First-principles data

1. rhombohedral Sc<sub>3</sub>Al<sub>2</sub>GaN<sub>6</sub> [R3]: PET-OMAD-S (machine-learned potential) lowest optical-branch frequency at the BZ center (negative for an imaginary mode) 133.1 1/cm
2. rhombohedral BaZrPCl [R3m]: PET-OMat-S (machine-learned potential) lowest optical-branch frequency at the BZ center (negative for an imaginary mode) 93.29 1/cm
3. rhombohedral CdZnS<sub>2</sub> [R3m]: PET-OMAD-S (machine-learned potential) lowest optical-branch frequency at the BZ center (negative for an imaginary mode) 53.36 1/cm
4. tetragonal MgZn<sub>3</sub>O<sub>4</sub> [I-42m]: PBE lowest optical-branch frequency at the BZ center (negative for an imaginary mode) 134.7 1/cm